crystal	case	theory	remark	result
amorphous InGaZnO_x (In/Ga/Zn molar ratio 5/1/6)	O atom (bonded to 1 In, 1 Ga and 1 Zn; 3.25 Å from the defect) at an O vacancy holding two H (charge 0; as two H on metals; the missing O was bonded to 3 In; nearest metals In at 2.0 Å, In at 2.4 Å, In at 2.5 Å, In at 2.6 Å and In at 3.1 Å)	LAK on r2SCAN geometries	such values missed their lab check; a learned potential made the glass; includes a lasting rearrangement of the glass	nuclear quadrupole coupling constant C_Q of ¹⁷O 2.91 MHz
free-standing (011) slab of polar orthorhombic (Pca21) ZrO2 with 8 cation layers	unpassivated film, in-plane lattice biaxially strained by -1.5%, c is the polar axis, surface names follow its pre-relaxation polarization	LDA on r2SCAN+rVV10 geometries	not checked against measurements	energy of the corresponding bulk at the same strain with respect to unstrained monoclinic (P21/c) bulk 34.3 meV per cation
gas-phase dissociation Co(CO)(NO)(CNMe) → Co(CO)(NO) + CNMe	CNMe: methyl isocyanide	PBE0-D3(BJ)//ωB97X-D3(BJ)	not checked against measurements	BDE at 0 K 1.65 eV
monoclinic P21/c Hf0.5Zr0.5O2 doped with 6.25% Ge on the cation sites	lattice-matched to the polar phase's (111) plane under -2% biaxial strain, own minimum-energy orientation, cation disorder from a single Hf15Zr15Ge2O64 SQS	PBEsol	not checked against measurements; the monoclinic phase is strongly distorted	mean static relative permittivity at constant strain 21.5; static permittivity normal to the film at fixed strain, with its long axis at about 55° to the film's normal, its twofold axis at about 55° to the film's normal and the normal within its acute angle 20.7; ⟨ε∞⟩ 5.10; lowest principal static dielectric constant at constant strain 16.3; intermediate principal static dielectric constant at constant strain 21.5; largest principal static εr at constant strain 26.8
Si-I	Ca_i defect, charge +1, spin 1/2, about C3v symmetry, nucleus: Si with 4 Si at 2.31 to 2.51 Å and 1 Ca at 2.55 Å, 2.55 Å from the atom with the most spin	PBEsol on HSE06 geometries	probably depends on the cell's size	atomic spin population (Voronoi partitioning) 0.021 electrons
α-cristobalite SiO2(101) with 4.9 single silanols per nm²	band of the umbrella of CH3 bonded to N (4 modes per cell) at the reacting site after the step O-H* + HfCp(NMe2)3 → O-Hf(C5H5)(NMe2)2* + HNMe2, 1.6 nm² cell	r2SCAN+rVV10	such values missed their lab check in r2SCAN+rVV10; the product may have lower forms	intensity-weighted ⟨ν̃_harm⟩ 1444 cm^-1; harmonic freq. (deuterated, H → D) 1078 cm^-1
Si at the coincidence interface of Rh(111) with O-terminated α-quartz SiO2(0001)	one solute atom per 0.81 nm², matched at 13:4 surface cells, rotated by 13.9°, SiO2 strained by -1.5% and -1.5%	r²SCAN	this method missed its lab check; an idealized interface, with no sites tried inside the SiO2; a lower, rearranged form isn't counted; the host has moments that may be an artifact; the fracture surfaces are metastable; the bare oxygen-rich face may have a lower form	Rice-Wang ΔW_sep per solute, solute retained on the cleaved Rh surface (< 0 embrittling) 0.41 eV; ΔW_sep per unit area, solute staying with the Rh slab on separation 0.08 J/m^2
amorphous carbon hydrogenated to 36 at.% H (model composition C96H54)	one triplet O2 molecule, lowest-energy interstitial site of one cell, centre 2.33 Å from the nearest pristine host atom, shortest contact with the host O···H 2.41 Å	rev-vdW-DF2 on r2SCAN+rVV10 geometries	not checked against measurements; the glass is a bond-switching model; the search can miss sites where the gas takes an electron or reacts	energy of solution from the gas phase (negative if energetically favourable) -0.23 eV
one Ir adatom on strained Ti(0001) (εxx = εyy = +1.5%)	-	RPBE	not checked against measurements	lowest hopping diffusion barrier 0.287 eV
formation of the ScH(NH2)⁺/H⁻ ion pair (cation rearranged) in electron collisions with free ScH2(NH2) molecules	-	B2GP-PLYP-D3(BJ)//ωB97X-D3(BJ)	not checked against measurements; a ground state's spin is unsure	thermodynamic threshold energy at 0 K 8.92 eV
wurtzite-phase ZnO	(0001) film with εxx = εyy = -3% in the film plane, all dipoles reversed together via the layered hexagonal structure	LDA	-	ferroelectric polarization Ps along c, half of the total reversal 2P_s 102.2 μC/cm²
gas-phase ligand exchange via proton transfer WCl5 + HN(CH3)2 → W(N(CH3)2)Cl4 + HCl	-	ωB97M-V//ωB97X-D3(BJ)	this method missed its lab check on activation energies; strong spin-orbit coupling is left out	enthalpy of activation at 298 K (doublet pathway, from separated reactants) 13.1 kJ mol⁻¹